| compound | symmetry | case | theory | remark | result |
|---|---|---|---|---|---|
| SnGeH | - | sheet | r²SCAN+rVV10 | - | theoretical Eg 0.16 eV |
| MoTe₄Br | P1̄, #2 | 2D form, 2-layer-thick film | HSE | - | theoretical Eg 1.43 eV |
| ZnCd₂SSe₂ (100) surface | I4̄m2, #119 | 10.5 Å thick layer | r²SCAN | - | ⟨dNN⟩ 2.474 Å; z_max − z_min of the slab's atomic positions 8.784 Å; minimum distance between any two atoms 2.403 Å |
| InBi₂SbSe₆ | Cm, #8 | - | PBE+D3(BJ) | - | mean Se–neighbor distance (3 nearest neighbors) 2.850 Å |
| YScF6 | Fm-3m | - | GGA-PBE | doubtful | CBM effective mass 2.05 m_0 |
| GaInAlPSb₂ (110) surface | C222₁, #20 | 5.7 Å thick layer | DFT-LDA | doubtful: it includes the strain energy of another functional's geometry | surface energy σ 0.68 J/m^2 |
| Heusler FeCo₂Si | - | germanium-for-silicon substitution (GeSi), dopant: Ge, 25% | GGA-PBE | doubtful | DOS within ~0.4 eV of EF 0.661 states/eV per atom; spin polarization P close to the Fermi level -41.01 % |
| Zn₃SSe₂ | P3m1, #156 | - | HSE06@PBE | - | theoretical minimum vertical band gap 2.271 eV |
| NbAs₂ | C2/m, #12 | - | GGA-PBE | - | formation energy from the elements -0.54 eV/atom |
| GaAlO3 | P-1 | Pb substituting for Al, 1 in 6 | GGA-PBEsol | - | total spin magnetic moment of the cell 0.925 Bohr magnetons; max. atomic spin moment ms 0.241 Bohr magnetons |
| ordered Zr₀.₅Ti₀.₅PdSi₂ | Pm, #6 | neutral zirconium-on-palladium antisite (ZrPd) (7-fold site), 32-atom supercell, elemental reference states | PET-OMat-S (machine-learned potential) | - | formation energy E_f -0.74 eV |
| NiRuGe₂ (100) surface | P2₁, #4 | 9.5 Å thick layer | GGA-PBEsol | doubtful: it includes the strain energy of another functional's geometry | surface energy σ 1.74 J/m^2 |
| ordered Mg₀.₅Cd₀.₅Al₁.₅Ga₀.₅O₄ | R3m, #160 | - | MACE-MPA-0+D3(BJ) (machine-learned potential) | - | atomic volume 10.3 Å^3/atom |
| ordered Mg₀.₈Cd₀.₂Se (112̄0) surface | R3m, #160 | 8.5 Å thick layer | AM05 | - | VBM depth below vacuum 5.95 eV |
| ordered In₀.₅Ga₀.₅S₀.₅Se₀.₅ | Cm, #8 | - | r²SCAN+D3(BJ) | - | mean spacing of neighbouring layers 8.150 Å |
| ThAl3 | P63/mmc | neutral Th-on-Al antisite, 24-atom cell | GGA-PBEsol | - | DOS within ~0.4 eV of EF 0.580 states/eV per atom |